Simulation summary

Crystal  Symmetry  System  Method  Remark  Result
Ru2PSb  Pmn2_1  -  MACE-MPA-0 (machine-learned potential)  -  K_0 160 GPa
Y2Al2GeSi  Amm2  -  DFT (PBEsol)  -  cell length a 5.692 angstrom; length of lattice vector b 4.008 angstrom; cell length c 10.26 angstrom; ρ_calc 4.719 g/cm^3; avg. NN distance r_NN 2.742 angstrom; shortest interatomic distance d_min 2.651 angstrom
intermetallic LiAg2Cd(110) surface  Fm-3m  9.1 Å film  DFT (PBE)  doubtful  DOS near E_F (about ±0.2 eV) 0.413 states/eV per atom
copper selenide (CuSe2)  Pa-3  (110)-oriented surface, 8.7 Å film  DFT (PBE)  -  DOS near E_F (about ±0.2 eV) 0.520 states/eV per atom
KNaTaNbO6  F-43m  -  DFT (PBE)  -  volume per atom 12.8 Å³/atom
GaAl4  -  (001) film, about 12 Å thick ({311} on the underlying cubic axes), with In for the outermost Al  DFT (PBEsol)  -  avg. NN distance r_NN 2.818 angstrom; thickness t measured between outermost atomic centres 11.46 angstrom; d_NN between a substituted site and the rest of the film 2.916 angstrom
C15 HfZn2  Fd-3m  Ta substituting for Hf, 6.25% Ta  DFT (r2SCAN)  -  DOS near E_F (about ±0.4 eV) 0.856 states/eV per atom
W2MoS6  -  Bi substituting for W (site 1 of 2) in a sheet, 25% Bi  DFT (PBEsol)  -  workfunction 5.58 eV
lead tin germanide (Pb4SnGe)  P4/mmm  -  DFT (PBE)  -  cell length a 5.127 angstrom; cell length c 7.627 angstrom; ρ_calc 8.450 g/cm^3; avg. NN distance r_NN 3.156 angstrom; avg. distance from Sn to its 8 NNs 3.256 angstrom
InAlCTe  R3m  neutral Te vacancy, 28-atom cell  WC  -  DOS near E_F (about ±0.4 eV) 0.212 states/eV per atom
HfZrS2Te2  Pm  -  PBE+D3(BJ)  -  volume per atom 25.2 Å³/atom
CdI2-type FeBr2  -  two-dimensional (2D) nanosheet, 2 layers  r2SCAN+rVV10  -  magnetization M 1.33 μB per atom